DFT results

DFT (PBEsol) predicts that the band of the symmetric N-H stretch of weakly hydrogen-bonded NH2 bonded to Hf and Si (one mode per cell) at the reacting site before the step N-Hf(NH2)(NEtMe)2* + NH3 → N-Hf(NH2)2(NEtMe)* + HNEtMe (earlier: Hf(NEtMe)4 binds at N-H and loses NEtMe as HNEtMe, then NH3 replaces the grafted group's NEtMe with NH2, releasing HNEtMe) on β-Si3N4(0001) (NH2: 6.0 nm⁻², NH: 6.0 nm⁻²) (in-plane cell area of 1.5 nm²) (remark: not checked against measurements) has an out-of-plane IR intensity per cell of 0.2 km/mol.

DFT (PBEsol) gives the band of the O-H stretch of hydrogen-bonded OH bonded to Si (one mode per cell) at the reacting site before the step O-Hf(OMe)3* + H2S → O-Hf(OMe)2(SH)* + MeOH (earlier: Hf(OMe)4 monomer binds at O-H and loses OMe as MeOH) on alpha-cristobalite SiO2 (101) surface carrying 4.9 × 10¹⁴ single silanols/cm² (in-plane cell area of 1.6 nm²) (remark: not checked against measurements; rough, from few k-points) an IR intensity per cell summed over both in-plane directions of 1300 km/mol.